Calculations on CaMo₂B₆ (Immm) with r2SCAN yield an interband ε_2 at 0.5 eV of 52, an interband ε_2 at 0.75 eV of 31, an interband ε_2 at 1 eV of 26, an interband ε_2 at 1.25 eV of 22, an interband ε_2 at 1.5 eV of 15 and an interband ε_2 at 2 eV of 14.
Calculations on Rh₄Zn₃Al (P4/mmm) with r2SCAN yield an interband ε_2 at 3 eV of 12 and an interband ε_2 at 5 eV of 4.3.
Calculations on Ti₂FeNi (P4/mmm) with r2SCAN yield an interband ε_2 at 3 eV of 22 and an interband ε_2 at 5 eV of 12.
With r2SCAN, we obtain for Ta₄Nb₂W₃ (P3̄m1) an interband ε_2 at 3 eV of 18 and an interband ε_2 at 5 eV of 20.
With r2SCAN, we obtain for IrPtSi₂ (Pmc2₁) an interband ε_2 at 3 eV of 15 and an interband ε_2 at 5 eV of 14.
With r2SCAN, we obtain for Mg₆PdGa (I4/mmm) an interband ε_2 at 0.5 eV of 77, an interband ε_2 at 0.75 eV of 75, an interband ε_2 at 1 eV of 52, an interband ε_2 at 1.25 eV of 43, an interband ε_2 at 1.5 eV of 38 and an interband ε_2 at 2 eV of 18.
With r²SCAN+rVV10, we obtain for Ba₂InBi₂ (P4/mbm) an interband ε_2 at 0.5 eV of 18, an interband ε_2 at 0.75 eV of 18, an interband ε_2 at 1 eV of 16, an interband ε_2 at 1.25 eV of 15, an interband ε_2 at 1.5 eV of 15 and an interband ε_2 at 2 eV of 14.
Calculations on LaNiCuGe₂ (P4/nmm) with r2SCAN yield an interband ε_2 at 0.5 eV of 42, an interband ε_2 at 0.75 eV of 34, an interband ε_2 at 1 eV of 22, an interband ε_2 at 1.25 eV of 15, an interband ε_2 at 1.5 eV of 14 and an interband ε_2 at 2 eV of 11.
Calculations on CaIn6Bi2 (C2/m) with r²SCAN+rVV10 yield an interband ε_2 at 3 eV of 10 and an interband ε_2 at 5 eV of 3.5.
With r2SCAN, we obtain for Ca₃Rh₂Ag (P4/mmm) an interband ε_2 at 0.5 eV of 50, an interband ε_2 at 0.75 eV of 61, an interband ε_2 at 1 eV of 38, an interband ε_2 at 1.25 eV of 23, an interband ε_2 at 1.5 eV of 19 and an interband ε_2 at 2 eV of 10.
Calculations on MgAg₂Au₂ (C2/m) with r2SCAN yield an interband ε_2 at 0.5 eV of 32, an interband ε_2 at 0.75 eV of 26, an interband ε_2 at 1 eV of 29, an interband ε_2 at 1.25 eV of 15, an interband ε_2 at 1.5 eV of 11 and an interband ε_2 at 2 eV of 4.7.
Calculations on Zn₆InGa₂ (P4/mmm) with r2SCAN yield an interband ε_2 at 3 eV of 11 and an interband ε_2 at 5 eV of 1.8.
Calculations on Ta₂RuPt (I4/mmm) with r2SCAN yield an interband ε_2 at 3 eV of 21 and an interband ε_2 at 5 eV of 11.
Calculations on stannite Ag₂ZnSnTe₄ with r²SCAN+rVV10 yield an interband ε_2 at 3 eV of 7.1 and an interband ε_2 at 5 eV of 9.6.
With r2SCAN, we obtain for TiMo₂Ge₆ (C222) an interband ε_2 at 0.5 eV of 48, an interband ε_2 at 0.75 eV of 35, an interband ε_2 at 1 eV of 19, an interband ε_2 at 1.25 eV of 24, an interband ε_2 at 1.5 eV of 30 and an interband ε_2 at 2 eV of 30.
Calculations on Zr₂Ni₂Cu (Immm) with r2SCAN yield an interband ε_2 at 3 eV of 15 and an interband ε_2 at 5 eV of 8.8.
With r2SCAN, we obtain for ordered Ag₂Te₀.₅Se₂.₅ (I4/m) an interband ε_2 at 0.5 eV of 75, an interband ε_2 at 0.75 eV of 31, an interband ε_2 at 1 eV of 17, an interband ε_2 at 1.25 eV of 19, an interband ε_2 at 1.5 eV of 11 and an interband ε_2 at 2 eV of 20.
Calculations on NiPd₃Ge₄ (Pm) with r2SCAN yield an interband ε_2 at 0.5 eV of 58, an interband ε_2 at 0.75 eV of 32, an interband ε_2 at 1 eV of 25, an interband ε_2 at 1.25 eV of 25, an interband ε_2 at 1.5 eV of 23 and an interband ε_2 at 2 eV of 23.
With r2SCAN, we obtain for Pd₁₅P₂ (R3̄) an interband ε_2 at 3 eV of 11 and an interband ε_2 at 5 eV of 5.2.
Calculations on Ru₂HfGe (Fm3̄m) with r2SCAN yield an interband ε_2 at 0.5 eV of 7.2, an interband ε_2 at 0.75 eV of 6.6, an interband ε_2 at 1 eV of 6.3, an interband ε_2 at 1.25 eV of 8.0, an interband ε_2 at 1.5 eV of 17 and an interband ε_2 at 2 eV of 20.
With r2SCAN, we obtain for Mg₄Pd₃As (R3̄m) an interband ε_2 at 3 eV of 8.1 and an interband ε_2 at 5 eV of 5.0.
With r2SCAN, we obtain for NbNiAu (C2/m) an interband ε_2 at 3 eV of 22 and an interband ε_2 at 5 eV of 9.7.
With r2SCAN, we obtain for Ti2CTe (P63/mmc) an interband ε_2 at 0.5 eV of 64, an interband ε_2 at 0.75 eV of 45, an interband ε_2 at 1 eV of 34, an interband ε_2 at 1.25 eV of 28, an interband ε_2 at 1.5 eV of 19 and an interband ε_2 at 2 eV of 13.
Calculations on Sc2Bi (P4/nmm) with r2SCAN yield an interband ε_2 at 3 eV of 13 and an interband ε_2 at 5 eV of 9.3.